Ta2 cluster on freestanding monolayer MoS2 with one in 16 top S atoms missing, lowest-lying isomer found, unreacted with the support / r2SCAN+rVV10 (remark: this method missed its lab check; rests on an intact structure that is metastable against reacting with the surface; the flat form isn't level) / energy per atom relative to the bulk metal: 2.54 eV / binding energy per atom against free atoms (positive if bound): 5.77 eV
α-cristobalite SiO2(101) surface with 4.9 single silanol groups per nm², F atom (bonded to Zr; one of 4 alike) of intact adsorbed ZrF4, 0.61 nm⁻² coverage / HSE06 ΔSCF on r2SCAN+rVV10 geometries (remark: not checked against measurements) / core-level F 1s binding-energy shift (relative to F bonded to Zr in gaseous ZrF4): -1.54 eV
reaction HfCl2Br2(g) + e⁻ → HfCl2Br⁺(g) + Br(g) + 2e⁻ / PBE0-D3(BJ)//ωB97X-D3(BJ) (remark: not checked against measurements) / thermochemical threshold energy at 0 K: 12.19 eV
a-In2O3, In atom (bonded to 5 O at 2.02 to 2.49 Å), pristine, quenched model 1 / HSE06 on r2SCAN geometries (remark: such values missed their lab check, which had only other elements; a learned potential made the glass) / quadrupole coupling C_Q of ¹¹⁵In: -245 MHz